When the Nb_Zr–V_Zr pair in monoclinic zirconium oxide (most stable configuration of each charge state) is calculated with r2SCAN meta-GGA (remark: not checked against measurements), the lowest principal value of the elastic dipole tensor for q = -3, E_F = E_VBM (positive = expansive) is -2.7 eV, the middle principal elastic dipole moment at charge -3, Fermi level at VBM (sign convention: positive expands the crystal) is 0.0 eV and the highest elastic dipole principal value for the defect with charge -3, Fermi level at the top of the valence band (expansion positive) is 12.6 eV.
When the Si_Ga–V_Ga pair in 3C-gallium(III) phosphide (most stable configuration of each charge state) is calculated with r2SCAN meta-GGA (remark: the spin is unsure; not checked against measurements), the lowest eigenvalue of the elastic dipole tensor in charge state 0 (positive for lattice expansion) is -9.9 eV, the middle principal value of the elastic dipole tensor P_ij at q = 0 (positive = expands the crystal) is -9.6 eV and the highest principal component of the elastic dipole tensor, P_max (charge state 0, positive for expansion of the host) is -2.4 eV.
We ran r2SCAN meta-GGA on In on Hf's site next to In on Hf's site in monoclinic HfO2 (P21/c) (in its lowest form at each charge) (remark: the pair may not be bound; not checked against measurements) and found that its lowest principal value of the elastic dipole tensor for q = -2, E_F = E_VBM (positive = expansive) is 7.0 eV, its middle principal elastic dipole moment at charge -2, Fermi level at VBM (sign convention: positive expands the crystal) is 7.4 eV and its highest elastic dipole principal value for the defect with charge -2, Fermi level at the top of the valence band (expansion positive) is 16.6 eV.
We ran DFT (PBEsol) on the Mn_Ag–V_Ag pair in face-centered cubic elemental silver (lowest-energy structure on the migration pathway) (remark: a rival form or path lies close; this method missed its lab check) and found that its lowest eigenvalue of the elastic dipole tensor (positive for lattice expansion) is -5.4 eV, its intermediate eigenvalue of the elastic dipole tensor (positive for lattice expansion) is -5.3 eV and its largest principal value of the elastic dipole tensor (positive for lattice expansion) is -5.3 eV.
When the Zr_Ga defect in ZB gallium(III) arsenide (most stable configuration of each charge state) is calculated with HSE06 hybrid DFT, the lowest eigenvalue of the elastic dipole tensor in charge state 0 (positive for lattice expansion) is 5.4 eV, the middle principal value of the elastic dipole tensor P_ij at q = 0 (positive = expands the crystal) is 5.4 eV and the highest principal component of the elastic dipole tensor, P_max (charge state 0, positive for expansion of the host) is 7.7 eV.
When the Al_Si–Zr_Si pair in quartz (silicon dioxide) (#154) (most stable configuration of each charge state) is calculated with r2SCAN meta-GGA (remark: the pair may not be bound; not checked against measurements), the lowest principal value of the elastic dipole tensor for q = -1, E_F = E_VBM (positive = expansive) is 3.0 eV, the middle principal elastic dipole moment at charge -1, Fermi level at VBM (sign convention: positive expands the crystal) is 6.2 eV and the highest elastic dipole principal value for the defect with charge -1, Fermi level at the top of the valence band (expansion positive) is 11.8 eV.
We ran DD-r²SCAN on the C_N–C_N pair in c-boron nitride (most stable configuration of each charge state) (remark: not checked against measurements) and found that its lowest principal value of the elastic dipole tensor for q = -1, E_F = E_VBM (positive = expansive) is 2.3 eV, its middle principal elastic dipole moment at charge -1, Fermi level at VBM (sign convention: positive expands the crystal) is 12.7 eV and its highest elastic dipole principal value for the defect with charge -1, Fermi level at the top of the valence band (expansion positive) is 15.7 eV.
When the Ag_Ga defect in CuAu-I ordered As2GaIn (#115) (alloy with ordered site occupancies, energetically preferred defect structure taken separately for each charge) is calculated with r2SCAN meta-GGA (remark: not checked against measurements), the lowest principal value of the elastic dipole tensor for q = -1, E_F = E_VBM (positive = expansive) is 0.4 eV, the middle principal elastic dipole moment at charge -1, Fermi level at VBM (sign convention: positive expands the crystal) is 2.9 eV and the highest elastic dipole principal value for the defect with charge -1, Fermi level at the top of the valence band (expansion positive) is 2.9 eV.
We ran r2SCAN meta-GGA on the Al_Si–H_i pair in sinoite (disilicon dinitride oxide) (most stable configuration of each charge state) (remark: the pair may not be bound; not checked against measurements) and found that its lowest principal value of the elastic dipole tensor for q = -2, E_F = E_VBM (positive = expansive) is 4.2 eV, its middle principal elastic dipole moment at charge -2, Fermi level at VBM (sign convention: positive expands the crystal) is 15.3 eV and its highest elastic dipole principal value for the defect with charge -2, Fermi level at the top of the valence band (expansion positive) is 17.4 eV.
When the As_N–Mn_Ga pair in wurtzite gallium(III) nitride (most stable configuration of each charge state) is calculated with r2SCAN meta-GGA (remark: not checked against measurements), the lowest eigenvalue of the elastic dipole tensor in charge state 0 (positive for lattice expansion) is 12.6 eV, the middle principal value of the elastic dipole tensor P_ij at q = 0 (positive = expands the crystal) is 24.5 eV and the highest principal component of the elastic dipole tensor, P_max (charge state 0, positive for expansion of the host) is 24.5 eV.
We ran HSE06 hybrid DFT on the S_O–V_Ga pair in beta-gallia (#12) (most stable configuration of each charge state) (remark: not checked against measurements) and found that its lowest principal value of the elastic dipole tensor for q = -3, E_F = E_VBM (positive = expansive) is -4.1 eV, its middle principal elastic dipole moment at charge -3, Fermi level at VBM (sign convention: positive expands the crystal) is 11.0 eV and its highest elastic dipole principal value for the defect with charge -3, Fermi level at the top of the valence band (expansion positive) is 20.9 eV.
We ran HSE06 hybrid DFT on the N_O–N_O pair in zircon (ZrSiO4) (most stable configuration of each charge state) (remark: not checked against measurements) and found that its lowest eigenvalue of the elastic dipole tensor in charge state 0 (positive for lattice expansion) is -4.3 eV, its middle principal value of the elastic dipole tensor P_ij at q = 0 (positive = expands the crystal) is 5.1 eV and its highest principal component of the elastic dipole tensor, P_max (charge state 0, positive for expansion of the host) is 9.7 eV.